Computed values

## Cu3FeO9Rh4 (P-6m2)
r²SCAN+U+rVV10, by a search for non-collinear orders results
net magnetisation with non-collinear spins allowed: 0.00 μB per formula unit